Crystal	Space group	Case	Theory	Q$_{Bader}$(Cr), q = +2 [e]	Q$_{Bader}$(Cr), q = +1 [e]	Q$_{Bader}$(Cr), q = 0 [e]	Q$_{Bader}$(Cr), q = -1 [e]
Zn$_{4}$SeS$_{3}$	P$\bar{4}$3m	Cr$_{\mathrm{Zn}}$ defect, ordered alloy	r2SCAN	1.40	1.37	1.19	0.87